Crystal & Symmetry & System & Method & Remark & Result & measured \\
\hline
Ba3GeMgN4 & Pnna, orthorhombic & (0 1 1) slab, outermost layer Ge, subsurface BaN, from the bulk band edges & r2SCAN & - & VBM depth below vacuum 3.24 eV & - \\
C2TaTi & P4/mmm, tetragonal & dilute O_{C} & r2SCAN & with a chemical potential of -0.82 eV for the replaced atom & ΔH_sol (elemental solute reference) -4.34 eV & - \\
MgO & Fm-3m & Zr on Mg's site & r²SCAN with HSE06 band edges & - & 0–0 transition energy for hole capture starting from charge state +1 4.95 eV; lattice reorganization energy λ (h⁺ capture, initial q = +1) 1.28 eV; mean energy of the phonons coupled to hole capture by a centre of charge +1 80 meV; lower bound on the Huang–Rhys factor S for hole capture in charge state +1 16.0; classical barrier for nonradiative hole capture in charge state +1 2.63 eV; luminescence peak if a centre of charge +1 captures a hole radiatively 3.67 eV & - \\
nickel disulfide & R-3m, rhombohedral & - & r²SCAN+rVV10 & - & distance to the convex hull 143 meV/atom; cohesion energy 4.00 eV atom⁻¹; crystallographic density D_x 3.66 g/cm^3 & NiS2 (Pa-3): density = 4.435 g/cm³ (300 K) \\